First-principles data

hexagonal La2O3 [P-3m1], Si on La's site next to interstitial O, charge +2, spin 1/2, about Cs symmetry / r²SCAN on HSE06 geometries / total net spin on lanthanum atoms: 0.01 electrons / total net spin on oxygen atoms: 0.99 electrons / total net spin on silicon atoms: 0.00 electrons